| Compound | Space group | Case | Functional | Remark | Result |
|---|---|---|---|---|---|
| CuAu-ordered GaAlAs2 | - | rhenium-for-gallium substitution, an ordered alloy | DD-RSH-CAM | a charge may not be stable | upper limit of the stable charge-state range 2 e |
| monoclinic Ga2O3 | - | iron-for-gallium substitution next to a zirconium-for-gallium substitution, charge +1, spin 5/2, on the Ga site with 6 O at a mean 2.00 Å and the Ga site with 6 O at a mean 2.00 Å, about C1 symmetry, nucleus: O with 1 Ga at 1.85 Å, 1 Fe at 2.01 Å and 1 Zr at 2.01 Å, 2.01 Å from the atom with the most spin | DFT-HSE06 | - | isotropic ¹⁷O hyperfine constant A_iso -12.0 MHz; electron–nuclear dipolar coupling constant T for ¹⁷O (A∥ = A_iso + 2T) -2.16 MHz; e²qQ/h for ¹⁷O -3.75 MHz; asymmetry of the EFG tensor 0.45; atomic spin population (Voronoi partitioning) 0.102 electrons; Ns↑ − Ns↓ in the atom's PAW sphere 0.007 electrons |
| missing O atom with H added, near the boundary of amorphous HfO2 on amorphous Al2O3 | - | 0.9 Å into the amorphous HfO2 from interface 1 | HISS | one site in one model; a metastable level in HSE06; the glass itself may hold the carrier; the passivant doesn't stay bonded at the defect; includes a wider rearrangement of the stack; the same calculation in HSE06 missed its lab check | defect level (+3/+2) above EV of a-HfO2 5.60 eV |
| SiBr2Cl2 on ZrSi2(021) (axes c < a < b), Si termination | - | - | detailed balance with unit sticking on optB88-vdW//rev-vdW-DF2 | the same calculation in rev-vdW-DF2 missed its lab check on binding energies | log₁₀ of the desorption rate coefficient in s⁻¹ at 200 °C 11.5; log₁₀ of the desorption rate coefficient in s⁻¹ at 300 °C 12.4; log₁₀ of the desorption rate coefficient in s⁻¹ at 400 °C 12.9 |
| reaction Ni(EtCp)2(g) + 5 CH3CH(CH3)OH(g) → Ni(s) + 5 CH3C(CH3)O(g) + 7 C2H4(g) | - | - | optB88-vdW//rev-vdW-DF2 | this method missed its lab check, putting depositions too far uphill | ΔEel for the reaction 4.61 eV; Gibbs free energy change at 200 °C for gaseous reactants and products each at 1 bar -1.17 eV; Gibbs free energy change at 300 °C for gaseous reactants and products each at 1 bar -2.23 eV; Gibbs free energy change at 400 °C for gaseous reactants and products each at 1 bar -3.27 eV |
| diamond cubic Si | Fd-3m | Se on Si's site next to Sn on Si's site, charge +1, spin 1/2, about C3v symmetry, nucleus: Si with 4 Si at 2.35 to 2.36 Å, 8.15 Å from the atom with the most spin, mean of 3 alike | PBEsol on HSE06 geometries | probably depends on the cell's size | atomic spin population (Voronoi partitioning) 0.004 electrons |
| InAlP2 | P-4m2 | titanium-for-aluminum substitution | DFT-r2SCAN | - | Bader charge on Ti for defect charge state q = +1 1.65 e; Bader charge on Ti for defect charge state q = 0 1.53 e; Bader charge on Ti for defect charge state q = -1 1.34 e |
| near-interface Si-O bond in amorphous SiO2/β-Ga2O3(-201) | - | 1.7 Å into the amorphous SiO2 from interface 1, total charge 0, reaction: Si-O + a free H atom → Si• + H-O | RPBE | one path at one site in one model; the bonds that change differ from those named; an end point may not be fully relaxed; the path dips below its start; the reactants have a lower arrangement; not checked against measurements | initial-state energy vs. neutral site plus a gas-phase H atom 0.61 eV |
| elementary step AlI3* → AlI2* + I* on NiAl(110) (Al/Ni termination, CH2CHCH2 precoverage 3.2 nm⁻²) | - | 0.94 nm² cell | harmonic transition-state theory on r2SCAN+rVV10//rev-vdW-DF2 | the same calculation in rev-vdW-DF2 missed its lab check on clean surfaces' barriers; the surface itself rearranges; may be too fast, as any rise to the separated fragments isn't counted | log10 of the reactive sticking coefficient at 300 °C, neglecting site blocking by the layer 0.0 |
| amorphous gallium zinc oxide with an atomic Ga:Zn ratio of 1:1 | - | Zn atom (bonded to 4 O at 1.93 to 2.09 Å), defect-free, quenched sample 7 | DFT-r2SCAN | such values missed their lab check; a learned potential made the glass | ⁶⁷Zn quadrupolar coupling constant C_Q -15.2 MHz; asymmetry ηQ of the quadrupole coupling tensor 0.74 |
| amorphous multicomponent oxide with In, Ga and Zn cations in a mole ratio of 2:1:3 | - | O atom (bonded to 2 Ga and 1 Zn; to 1 Ga and 2 Zn without the defect; 2.25 Å from the defect) at an O vacancy (charge +2; the missing O was bonded to 2 Ga and 2 Zn; nearest metals Ga at 1.9 Å, Zn at 2.4 Å, Ga at 2.4 Å, Zn at 2.5 Å and Zn at 3.6 Å) | DFT-r2SCAN | not checked against measurements; a learned potential made the glass; includes a lasting rearrangement of the glass; without the cell's charged background, about 0.2 eV higher per unit of positive charge; with the core hole its sign may differ | initial-state oxygen 1s core-electron binding energy minus its mean value in the film without defects 0.12 eV; O 1s binding energy shift without final-state effects, relative to the same atom in the absence of the defect 0.34 eV |
| reaction AlH3(N(CH3)3)* → AlH2(N(CH3)3)* + H* on Al-terminated γ-TiAl(110) precovered with 6.6 I per nm² | - | 1.37 nm² cell | r2SCAN+rVV10//rev-vdW-DF2 | the same calculation in rev-vdW-DF2 missed its lab check on clean surfaces' barriers; the surface itself rearranges; the layer rearranges into a higher form than its reference, and a lower one may exist; may include a further rebuilding of the surface; no saddle was found on the path; the slab's lower magnetic state isn't used; it binds differently on the clean surface | ΔE_max of the proposed path (covered − clean surface, gas-phase reference) 0.65 eV |
| wurtzite-type AlN with zinc substituted on 16.7% and hafnium on 16.7% of the cation sites | - | (0001) film at +1% biaxial strain, one quasi-random Al32Zn8Hf8N48 cell, uniform polarization reversal through the layered hexagonal structure | r2SCAN+rVV10 | this method missed its lab check; real films switch at far lower fields | intrinsic Ec from the steepest slope of the path (forward) 23.6 MV/cm; ideal coercive field from the steepest point of the switching energy profile, backward 23.3 MV/cm |
| wurtzite GaN | P6_3mc | aluminum-for-gallium substitution next to a manganese-for-gallium substitution, charge 0, spin 2, about Cs symmetry, nucleus: Mn with 4 N at 1.95 to 2.02 Å, part of the defect and with the most spin | DFT-HSE06 | transition-metal guests' couplings missed their lab check; the orbital term is left out, and may be large | A_iso(⁵⁵Mn) -97.9 MHz; uniaxial hyperfine parameter b of manganese-55 (defined by A∥ = a + 2b) 20.2 MHz |
| Si2H6* → SiH3SiH2* + H* on the Ni-terminated (100) surface of δ-Ni2Si (b < a < c setting) with 2.9 CH2CHCH2/nm² preadsorbed | - | 1.05 nm² cell | rev-vdW-DF2 | not checked against measurements; the layer rearranges into a higher form than its reference, and a lower one may exist; it may split as it lands; an adsorbate has partly split | ΔEr (each adsorbed species calculated separately) -0.25 eV |
| HfZrO4 | Pc | aluminum-for-zirconium substitution next to an yttrium-for-hafnium substitution, an ordered alloy, in its lowest form at each charge | DFT-r2SCAN | not checked against measurements | relaxation volume in charge state 0 6.5 Å^3; dE_f/dε for biaxial strain in the (001) plane, tension positive, q = 0 -77 meV/%; dE_f/dε (uniaxial stress ∥ [100], tensile ε > 0, q = 0) 13 meV/% |